DFT results

compound, functional, IQE at J = 1000 A/cm² [%]
C in a 4 nm thick Ga₁₇In₁₉N₃₆ layer, "drift-diffusion with HSE06 capture coefficients and radiative matrix elements, and fixed Auger coefficients", 18.6